[DFT-r2SCAN] LuSe2 (P21/c, No. 14): plasmonic quality −ε1/ε2 at 1064 nm = 0.00, reflectance at 1064 nm = 54 %, contrast of the reflectance between polarisations at 1064 nm = 44 points